DFT results

TeO$_{2}$ [#14]
functional: r2SCAN+rVV10
formation enthalpy: -1.1 eV atom⁻¹
experimental value: TeO2 (P41212): formation enthalpy -322.6 kJ/mol, or -1.115 eV/atom (298 K)

Li$_{7}$Cr$_{2}$O$_{6}$F$_{3}$ [#12]
functional: r2SCAN+U
formation enthalpy: -2.5 eV atom⁻¹

Ba$_{5}$Cu$_{42}$P$_{10}$ [#25]
functional: r²SCAN
formation enthalpy: -0.3 eV atom⁻¹

AcOBr [#129]
functional: r2SCAN+rVV10
formation enthalpy: -3.4 eV atom⁻¹

LaMgPt [P-62m]
functional: r²SCAN
formation enthalpy: -1.0 eV atom⁻¹

Zr$_{2}$TiNbSb$_{2}$ [#115]
functional: r²SCAN
formation enthalpy: -0.7 eV atom⁻¹

CaRhSi [#62]
functional: r²SCAN
formation enthalpy: -0.8 eV atom⁻¹

CsCl-type RuSi [#221]
functional: r²SCAN
formation enthalpy: -0.7 eV atom⁻¹
experimental value: RuSi (phase not stated): formation enthalpy -84.5 kJ/mol (298 K)